First-principles data

Formula & Symmetry & System & Functional & C$_{Q}$(⁶⁹Ga) [MHz] & N↑ − N↓ in the atom's Voronoi cell [electrons] \\
\hline
wurtzite GaN & P63mc & vacancy of Ga, charge -2, spin 1/2, about Cs symmetry, nucleus: Ga with 4 N at 1.95 to 1.96 Å, 3.49 Å from the atom with the most spin & r2SCAN on HSE06 geometries & 2.33 & -0.002 \\